DFT results

| Formula | Case | Theory | Remark | Result |
|---|---|---|---|---|
| α-cristobalite SiO2(101) with 4.9 single silanols per nm² | C atom (in C9H24HfN3; bonded to 2 H, N and C; one of 3 alike) of the adsorbed product of the step O-H* + Hf(NEtMe)4 → O-Hf(NEtMe)3* + HNEtMe, coverage 0.61 per nm² | HSE06 ΔSCF on r2SCAN+rVV10 geometries | its lab check passed, but had no case like this; the product may have lower forms | C 1s core-electron binding energy (CEBE) from the adsorbate-free substrate's vacuum level on a scale anchored to one measured line 290.84 eV |
| bare Ru(0001) | C atom (in C6H14N; bonded to H, N and 2 C; one of 2 alike) of the adsorbed product of the step SiH3(NiPr2) → SiH3* + NiPr2*, coverage 0.99 per nm² | PBEsol ΔSCF on r2SCAN+rVV10 geometries | its lab check passed, but had no case like this; the product may have lower forms | Fermi-referenced C 1s XPS binding energy calibrated to a single measured peak 285.26 eV |